DFT results

We ran SevenNet-l3i5 (machine-learned potential) on monoclinic Zn13Fe (space group C2/m, #12) and found that its formation energy from the elements is 0.0 eV per atom.
When HfNb2N3 (space group P-3m1) (at 7.5 GPa) is calculated with PBEsol, the V/N is 11 Å^3/atom.
When Na2TaNbO6 (space group R3) (+1% biaxial strain in the (0001) plane) is calculated with PBEsol, the strain along the (0001) plane normal is -0.660 %.
When ZrNbSiN (space group R3m) is calculated with r2SCAN, the formation energy from the elements is -0.9 eV per atom.
We ran PBE on trigonal Mg3CdO4 (space group P3m1, #156) and found that its mass density is 3.885 g/cm3, its mean nearest-neighbour distance is 2.011 Å, its lattice parameter a is 3.365 Å, its lattice parameter c is 10.87 Å and its average of the 4 shortest interatomic distances from the Mg site is 2.013 Å.
We ran PBE on tetragonal ZrAl2PbO6 (space group P4/mmm, #123) (remark: doubtful) and found that its hole effective mass m_h* harmonically averaged over directions is 0.464 m_0.
We ran RPBE on NbN (space group P63mc) (remark: doubtful: it includes the strain energy of another functional's geometry) and found that its ΔE relative to the B1 phase is 170.6 meV atom⁻¹.
We ran PBEsol on AuNiSe2 (space group Amm2) (at 4.5 GPa) and found that its calculated band gap is 0.0 eV.